Computed values

compound & symmetry & case & functional & remark & average Si–O distance over 2 neighbors for the second of the defect's two Si atoms [Å] & mean Si–O distance (one Si of the defect pair to 3 O neighbours) [Å] \\
\hline
HfSiO4 & I41/amd & Si on Hf's site next to Si on Hf's site, charge +2, C1 symmetry & HSE06 at r2SCAN's lattice & further local modes may be missing & 1.597 & 1.612 \\